Simulation summary

According to r2SCAN+rVV10, P63/mmc Zr3Al3C5(0001) on Fm-3m Au(111) has an interface separation energy of 2.93 J m-2, a closest atomic contact across the interface of 2.46 angstrom and a contact potential difference Φ(Zr3Al3C5) − Φ(Au) of -2.49 eV.
According to r2SCAN+rVV10 with HSE06 band edges, a film of Ru7B3(0001) (P6_3mc) on Si3N4(0001) (P6_3/m) (remark: this method failed a lab check: a barrier's change between two metals on one substrate) has a Schottky barrier to the conduction band of 4.06 eV and a Schottky barrier to the valence band of 1.73 eV.
According to r2SCAN+rVV10, a film of Mo2N(001) (I4_1/amd) on Mg2NF(001) (I4_1/amd) has a closest atomic contact across the interface of 2.27 angstrom and an interface dipole barrier of 1.78 eV.
According to r²SCAN, Zr3GeN [Cmcm, No. 63] (partner: Mg(0001), face: (0 2 3)) has a work of adhesion Wad on Mg(0001) (r2SCAN) of 1.60 J m-2.
At the r2SCAN+rVV10 level, a film of SrTiO3(110) (Pm-3m) on KHgF3(110) (Pm-3m) shows an interface separation energy of 1.65 J m-2, a closest atomic contact across the interface of 2.02 angstrom and an interface dipole barrier of 0.241 eV.
At the r2SCAN+rVV10 level, a film of Zr(0001) (P6_3/mmc) on Cr3Si(111) (Pm-3n) shows an interface separation energy of 4.97 J m-2, a closest atomic contact across the interface of 2.61 angstrom and a contact potential difference Φ(Zr) − Φ(Cr3Si) of 0.262 eV.
According to r2SCAN+rVV10, a film of NbSe2(0001) (P6_3/mmc) on LaCuO2(11-20) (R-3m) has a closest atomic contact across the interface of 3.17 angstrom and an interface dipole barrier of 1.97 eV.
According to r2SCAN+rVV10, a film of LaSn3(111) (Pm-3m) on ZnO(0001)A (P6_3mc) has a closest atomic contact across the interface of 2.33 angstrom and an interface dipole barrier of 0.250 eV.